Simulation summary

r2SCAN, averaged at 300 K run on Y₂O₂(CN₂) (yttrium oxycyanamide) (space group No. 194) finished: mean hole effective mass mh* = 2.83 m_0
r2SCAN, averaged at 300 K run on rambergite (manganese sulfide) finished: mean hole effective mass mh* = 3.85 m_0
r2SCAN+rVV10, averaged at 300 K run on Ba2Ge (space group Pnma) finished: mean hole effective mass mh* = 0.461 m_0
a calculation of effective masses (r2SCAN on HSE06's structure, without spin-orbit coupling) run on LaMg3N3 (space group P63/m) finished: mean hole effective mass mh* = 1.01 m_0, electron effective mass for density of states calculations = 0.39 m_0, m*e along the lightest axis = 0.38 m_0, m*e along the heaviest axis = 0.51 m_0, energy of the next band above the CBM at the same k-point, relative to the CBM = 1.41 eV, m*_DOS,h = 1.68 m_0
a calculation of effective masses (r2SCAN on HSE06's structure, without spin-orbit coupling) run on thortveitite-type scandium pyrogermanate (space group No. 12) finished: mean hole effective mass mh* = 7.01 m_0, electron effective mass for density of states calculations = 2.78 m_0, m*e along the lightest axis = 1.75 m_0, m*e along the heaviest axis = 3.76 m_0, energy of the next band above the CBM at the same k-point, relative to the CBM = 0.53 eV, m*_DOS,h = 13.25 m_0
a calculation of effective masses (r2SCAN on HSE06's structure, without spin-orbit coupling) run on Mg4ScPS4 (space group Cmmm) finished: mean hole effective mass mh* = 0.29 m_0, electron effective mass for density of states calculations = 0.67 m_0, m*e along the lightest axis = 0.14 m_0, energy of the next band above the CBM at the same k-point, relative to the CBM = 0.97 eV, m*_DOS,h = 0.51 m_0, lowest hole effective mass in any crystal direction = 0.17 m_0
r2SCAN+rVV10, averaged at 300 K run on Sn₂P₂S₆ (tin thiohypodiphosphate) (space group No. 148) finished: mean hole effective mass mh* = 0.81 m_0
r2SCAN+D4, averaged at 300 K run on GeSbTe3 (space group R-3) finished: mean hole effective mass mh* = 0.49 m_0
r2SCAN, averaged at 300 K run on In₄Nb₂O₇ (space group No. 164) finished: mean hole effective mass mh* = 0.67 m_0
r2SCAN+rVV10, averaged at 300 K run on Ba₂Si (dibarium silicide) (space group No. 62) finished: mean hole effective mass mh* = 0.43 m_0
r2SCAN, averaged at 300 K run on LiOTl (space group No. 166) finished: mean hole effective mass mh* = 1.20 m_0
r2SCAN, averaged at 300 K run on CrISe (space group No. 216) finished: mean hole effective mass mh* = 3.61 m_0
r2SCAN, averaged at 300 K run on In₃O₈ScSr₂ (space group No. 31) finished: mean hole effective mass mh* = 5.10 m_0
r2SCAN+rVV10, averaged at 300 K run on PbSb2O6-type strontium metaantimonate finished: mean hole effective mass mh* = 5.02 m_0
r2SCAN+rVV10, averaged at 300 K run on chalcopyrite-type copper iron selenide finished: mean hole effective mass mh* = 0.77 m_0
a calculation of effective masses (r2SCAN on HSE06's structure, without spin-orbit coupling) run on ordered Sn₀.₅Si₀.₅O₂ (space group No. 65) finished: mean hole effective mass mh* = 1.48 m_0, electron effective mass for density of states calculations = 0.31 m_0, m*e along the lightest axis = 0.28 m_0, m*e along the heaviest axis = 0.33 m_0, energy of the next band above the CBM at the same k-point, relative to the CBM = 3.74 eV, m*_DOS,h = 1.43 m_0
r2SCAN, averaged at 300 K run on BaCuTe₃Y (space group No. 63) finished: mean hole effective mass mh* = 0.524 m_0
r2SCAN+rVV10, averaged at 300 K run on Cs₂I₆SbTl (space group No. 148) finished: mean hole effective mass mh* = 0.19 m_0
r2SCAN, averaged at 300 K run on Mg₄O₉Sb₂ (space group No. 165) finished: mean hole effective mass mh* = 4.01 m_0
a calculation of effective masses (r2SCAN on HSE06's structure, without spin-orbit coupling) run on AsBrIn₂Se (space group No. 36) finished: mean hole effective mass mh* = 0.88 m_0, electron effective mass for density of states calculations = 0.23 m_0, m*e along the lightest axis = 0.18 m_0, m*e along the heaviest axis = 0.41 m_0, energy of the next band above the CBM at the same k-point, relative to the CBM = 0.72 eV, m*_DOS,h = 1.83 m_0
r2SCAN, averaged at 300 K run on AsO₈PSb₂ (space group No. 6) finished: mean hole effective mass mh* = 0.95 m_0
r2SCAN+U+rVV10, averaged at 300 K run on Br₃RbV (space group No. 194) finished: mean hole effective mass mh* = 6.53 m_0
r2SCAN, averaged at 300 K run on Ca₂B₂O₅ (calcium pyroborate) (space group No. 14) finished: mean hole effective mass mh* = 3.64 m_0
r2SCAN+rVV10, averaged at 300 K run on ordered TlI₀.₇₅Br₀.₂₅ (space group No. 229) finished: mean hole effective mass mh* = 0.59 m_0
r2SCAN, averaged at 300 K run on BaP₂Zn₂ (space group No. 164) finished: mean hole effective mass mh* = 0.40 m_0
r2SCAN, averaged at 300 K run on AcIS (space group No. 129) finished: mean hole effective mass mh* = 1.12 m_0
r2SCAN+rVV10, averaged at 300 K run on double perovskite cesium sodium scandium chloride finished: mean hole effective mass mh* = 2.33 m_0
a calculation of effective masses (r2SCAN on HSE06+D3's structure, without spin-orbit coupling) run on NaSe₂Tl (space group No. 140) finished: mean hole effective mass mh* = 1.02 m_0, electron effective mass for density of states calculations = 0.87 m_0, m*e along the lightest axis = 0.17 m_0, m*e along the heaviest axis = 0.86 m_0, energy of the next band above the CBM at the same k-point, relative to the CBM = 1.38 eV, m*_DOS,h = 2.57 m_0
r2SCAN, averaged at 300 K run on ZnGa₂O₄ (zinc gallate) (space group No. 55) finished: mean hole effective mass mh* = 1.495 m_0
a calculation of effective masses (r2SCAN on HSE06's structure, without spin-orbit coupling) run on CsHgBO3 (space group P213) finished: mean hole effective mass mh* = 3.69 m_0, electron effective mass for density of states calculations = 0.34 m_0, m*e along the lightest axis = 0.35 m_0, m*e along the heaviest axis = 0.35 m_0, energy of the next band above the CBM at the same k-point, relative to the CBM = 2.90 eV, m*_DOS,h = 13.30 m_0
r2SCAN+rVV10, averaged at 300 K run on Al₃C₃Lu (space group No. 194) finished: mean hole effective mass mh* = 0.36 m_0
r2SCAN+rVV10, averaged at 300 K run on BiLiO₂ (space group No. 11) finished: mean hole effective mass mh* = 0.61 m_0